Simulation summary

According to r2SCAN meta-GGA, Sc3SbO7 [R-3] has a volume of 11.4 Å3/atom.

At the r2SCAN meta-GGA level, La2Cu [Pnma] shows a volume of 29.8 Å3/atom.